* HgAg2SiO4 (space group I-4, tetragonal), (301) face: r2SCAN surface energy γ 0.46 J m-2
* CuNaTe (space group P4/nmm, tetragonal): r2SCAN+rVV10 mass density 5.37 g cm⁻³, E_hull (compound itself excluded from the hull) 30 meV per atom, cohesive energy 3.16 eV/atom
* Mg3WO6 (space group R-3): HSE06 calculated Eg (direct) 4.91 eV, calculated band-gap energy (incl. SOC) 4.74 eV
* BaIrO5 (space group P-1): r2SCAN compression modulus 63 GPa
* SrCuGa (space group P213), (210) surface: r2SCAN+rVV10 vacuum work function 3.42 eV
* Zr2Mg (space group R-3m, rhombohedral), (01-15) face: r2SCAN+rVV10 surface energy γ 1.53 J m-2
* Sn3MnCu8Se4S8 (space group Cm, monoclinic): r2SCAN (remark: the magnetic order is undecided) maximum local magnetic moment 3.95 μB, saturation magnetic polarisation Js 0.08 T, magnitude of the spin polarization at the Fermi level 15 %
* C8F8 (space group I41/a, tetragonal): r2SCAN+rVV10 mass density 2.18 g cm⁻³, E_hull (compound itself excluded from the hull) 330 meV per atom, cohesive energy 5.24 eV/atom [expt.: C8F8 (phase not stated): density 2.7 g/cm³]
* Ir2CuO6 (space group P321, trigonal): r2SCAN calculated energy gap 0.00 eV
* MnPrO4 (space group I41/amd, tetragonal): r2SCAN (remark: 4f moments left out) total magnetic moment per atom 0.00 μB/atom
* orthorhombic W3In2O12, neutral missing oxygen atom, O-rich: r2SCAN E_f 4.79 eV
* GaZnAsS (space group R3m, rhombohedral), (01-18) face: r2SCAN+rVV10 surface energy γ 0.75 J m-2